crystal, symmetry, case, functional, remark, result
Sn(NMe2)4 adsorbed on α-cristobalite SiO2(101) with 4.9 single silanols per nm², -, "coverage 0.61 × 10¹⁴ cm⁻², molecular state", RPBE-D3//r²SCAN+rVV10, the same calculation in r2SCAN+rVV10 missed its lab check, adsorption energy (negative if bound) -1.25 eV
isolated Ca⁰–Ti⁰ atom pair, -, "lowest electronic state found, relative to the separated-atom limit", scalar-relativistic LDA, not checked against measurements, interaction energy (1.1 Å apart) 49.03 eV; interaction energy (1.2 Å apart) 31.86 eV; interaction energy (1.3 Å apart) 20.39 eV; interaction energy (1.4 Å apart) 12.70 eV; interaction energy (1.5 Å apart) 7.640 eV; interaction energy (1.6 Å apart) 4.409 eV
isolated Ga⁰–Xe⁰ atom pair, -, "spin-polarized (unrestricted), lowest state found", scalar-relativistic MP2, unlike r2SCAN's, net number of unpaired spins (0.7 Å apart) 1
Ru(0001) (clean surface), -, "(cyclopentadienyl)tris(dimethylamido)hafnium adsorbed on a full inhibitor layer of 3-hexyne (bound by hexyne → C6H9* + ½ H2; 3.2 per nm²), 1.57 nm² supercell", transition-state theory on optB88-vdW//r²SCAN+rVV10, not checked against measurements; with estimated vibrations, Arrhenius activation energy of molecular desorption (250 °C) 0.92 eV; log10 of the rate constant of molecular desorption in s⁻¹ (150 °C) 8.1; log10 of the rate constant of molecular desorption in s⁻¹ (250 °C) 10.2; log10 of the rate constant of molecular desorption in s⁻¹ (350 °C) 11.6
ZnInGaO4, R3m, "Al-on-Zn substitution, ordered cell, q = +1, no phonon-electron scattering, n_def = 1e20 cm⁻³, isotropic average", HSE06 (partly with r²SCAN force constants) + T-matrix and Boltzmann transport, "the same calculation in r2SCAN missed its lab check on dopants that give free carriers; the defect's scattering is probably a little low; the real, disordered material conducts heat much less well; probably a little high, from the phonon mesh", reduction of the lattice thermal conductivity at 300 K 9.1 %; added thermal resistivity at 300 K 4.0 m K/kW
Σ3 (111)[1-10] symmetric tilt grain boundary in fcc Rh, -, "elongated normal to the grain boundary at 0 K with transverse dimensions constrained, 12-site bicrystal of least width 2.7 Å, boundaries separated by 13 Å, 450 eV plane-wave cutoff, strain based on the clean bicrystal's length, positive values tensile", RPBE, -, normal stress (at 0% strain) 0.2 GPa; normal stress (at 3% strain) 12.1 GPa; normal stress (at 6% strain) 20.8 GPa; normal stress (at 9% strain) 26.9 GPa; normal stress (at 12% strain) 31.0 GPa; normal stress (at 13.5% strain) 32.4 GPa
GaP, -, "Ga vacancy, charge -2, spin 1/2, about C3v symmetry, nucleus: Ga with 4 P at 2.32 to 2.39 Å, 4.48 Å from the atom with the most spin, mean of 6 alike", HSE, -, net spin on the atom (in its Voronoi cell) -0.001 electrons
(321) twin boundary in θ-CuAl2, -, -, r²SCAN, not checked against measurements; may include another fault beside the boundary, grain boundary energy 0.424 J/m²; excess volume per area 0.03 Å
Co, P6_3/mmc, "cleavage along a (0001) plane decorated with H interstitials, 9.56 H atoms/nm² (1 per 2 primitive surface cells), charge-neutral supercell, cleaved between atomic layers 1.98 Å apart", GGA-PBEsol, -, traction (at a rigid opening of 2.2 Å) 3.96 GPa
the gas-phase dissociation CrF4 → CrF3 + F, -, -, r²SCAN-D4//ωB97X-D3(BJ), not checked against measurements, bond dissociation energy at 0 K 4.36 eV
Si, Fd-3m, "ordered alloy with O on 1 of 16 Si sites, neutral Si15O cell of symmetry Imm2, in tension along [111], other stresses relaxed", HSE06 on r²SCAN geometries, "the cell distorts with no load, and only one orientation of that was followed; on a coarse k-mesh that may miss the band edges", "band gap (from the highest filled to the lowest empty level, so zero if the guest adds carriers, at r2SCAN's highest stress) 0.39 eV"
"N dangling bond bonded to three Ga, close to the interface of SiO2 on polar Al0.25Ga0.75N faces", -, "depth 1.1 Å in Al0.25Ga0.75N from interface 2, SiO2/Al0.25Ga0.75N(000-1), N face, E_F = E_VBM of Al0.25Ga0.75N, chemical potential set by molecular H2", r²SCAN, one site in one model; not checked against measurements, formation energy from the H-passivated site (charge 0) 2.23 eV; formation energy from the H-passivated site (charge -1) 3.72 eV
a-HfO2 with an OH site density of 6.7 sites/nm², -, "reaction OH* + Hthd → thd* + H2O (Hthd = 2,2,6,6-tetramethyl-3,5-heptanedione (enol)), 2.39 nm² supercell, gas pressure 10 Pa", transition-state theory on r²SCAN+rVV10, this method missed its lab check on sticking probabilities; no saddle was found; one patch of a glass that a learned potential made; other bonds change too; with estimated vibrations, "log10 of the net rate per site in s⁻¹, ignoring competing reactions (150 °C) 3.2; log10 of the net rate per site in s⁻¹, ignoring competing reactions (250 °C) 4.2; log10 of the net rate per site in s⁻¹, ignoring competing reactions (350 °C) 4.2; log10 of the net rate per site in s⁻¹, ignoring competing reactions (450 °C) 4.1"
"Hf0.5Zr0.5O2:Cd (Pca2₁, 9.38% cation-site substitution, 4.69% of O sites vacant for charge balance)", -, "0 GPa, one Zr15Hf14Cd3O61 quasirandom supercell, lowest of the unconstrained ferroelectric switching paths found, 32 formula units", r²SCAN+rVV10, the polar phase is strongly distorted; a more distorted form of the stress-free polar phase is lower; the saddle is unconfirmed, volume per cation site (at the transition state) 33.94 Å³; computed band gap (at the transition state) 3.82 eV
gaseous Mo(CO)5(PH3), -, name: pentacarbonyl(phosphine)molybdenum, ωB97M-V//ωB97X-D3(BJ), not checked against measurements; the ion is at best metastable, adiabatic electron affinity 0.30 eV; anion vertical detachment energy 0.44 eV
NbAs, I4_1md, "unsupported (100) film with a thickness of 0.69 nm, made, 4 atomic layers thick, top surface covered by an ordered hydrogen overlayer at 2.4 atoms nm⁻², T = 300 K, current ∥ [010], from atomic-sphere projections", r²SCAN, a slightly lower magnetic state may exist, "share of the ballistic conductance (on the adsorbed H) 0.1 %; share of the ballistic conductance (layer 1 from the top, Nb/As) 23.4 %; share of the ballistic conductance (layer 2 from the top, Nb/As) 22.9 %; share of the ballistic conductance (layer 3 from the top, Nb/As) 22.6 %; share of the ballistic conductance (layer 4 from the top, Nb/As) 31.1 %"